Ti$_{2}$IrSe$_{6}$ [C2/m, #12] / r²SCAN+rVV10 / exfoliation energy: 21.2 meV/Å² / exfoliation energy: 73 meV/atom / exfoliation energy from a better stacking: 21.6 meV/Å² / layer states at Fermi level: 0.26 per eV per atom / layer work function: 5.50 eV
YPSe$_{2}$S$_{2}$ [P$\bar{1}$, #2] / r²SCAN+rVV10 / exfoliation energy: 15.2 meV/Å² / exfoliation energy: 55 meV/atom / layer ionisation energy: 6.64 eV / layer electron affinity: 4.27 eV / layer thickness between outermost nuclei: 5.24 Å
ordered Mg$_{0.75}$Hg$_{0.25}$Br$_{2}$ [R$\bar{3}$m, #166] / r²SCAN+rVV10 / exfoliation energy: 11.8 meV/Å² / exfoliation energy: 51 meV/atom / layer ionisation energy: 7.24 eV
FePdBr$_{6}$ [C2/m, #12] / r²SCAN+U+rVV10 / exfoliation energy: 18.4 meV/Å² / exfoliation energy: 88 meV/atom / layer ionisation energy: 6.31 eV / layer electron affinity: 5.98 eV
BiGa2AlSe6 [C2/c] / r²SCAN+rVV10 / exfoliation energy: 13.8 meV/Å² / exfoliation energy: 62 meV/atom / exfoliation energy from a better stacking: 14.3 meV/Å²
SiTe [P$\bar{3}$m1, #164] / r²SCAN+rVV10 / exfoliation energy: 57.7 meV/Å² / exfoliation energy: 372 meV/atom / layer step in vacuum level: 0.57 eV / layer thickness between outermost nuclei: 1.52 Å
CuInP$_{2}$S$_{6}$ [Cc, #9] / r²SCAN+rVV10 / exfoliation energy: 18.0 meV/Å² / exfoliation energy: 58 meV/atom / layer step in vacuum level: 0.49 eV / layer thickness between outermost nuclei: 3.36 Å / layer strain when freed: 0.0 %
ZrTeS$_{2}$ [P2$_{1}$/m, #11] / r²SCAN+rVV10 / exfoliation energy: 22.2 meV/Å² / exfoliation energy: 54 meV/atom / layer ionisation energy: 5.01 eV
PdCrSe$_{4}$ [C2/m, #12] / r²SCAN+rVV10 / exfoliation energy: 28.4 meV/Å² / exfoliation energy: 109 meV/atom / exfoliation energy without relaxing the layer: 37.9 meV/Å² / exfoliation energy from a better stacking: 29.1 meV/Å² / layer states at Fermi level: 0.36 per eV per atom
CrNb$_{2}$Se$_{6}$ [P$\bar{1}$, #2] / r²SCAN+rVV10 / exfoliation energy: 20.5 meV/Å² / exfoliation energy: 73 meV/atom / exfoliation energy from a better stacking: 22.1 meV/Å² / layer states at Fermi level: 0.18 per eV per atom / layer work function: 5.27 eV
C4H6O4Zn [P21/c] / r²SCAN+rVV10 / exfoliation energy: 10.9 meV/Å² / exfoliation energy: 15 meV/atom / layer step in vacuum level: 0.05 eV / layer thickness between outermost nuclei: 6.36 Å
V$_{2}$CS$_{2}$ [P$\bar{3}$m1, #164] / r²SCAN+rVV10 / exfoliation energy: 25.9 meV/Å² / exfoliation energy: 42 meV/atom / layer states at Fermi level: 0.30 per eV per atom / layer work function: 5.70 eV / layer thickness between outermost nuclei: 5.30 Å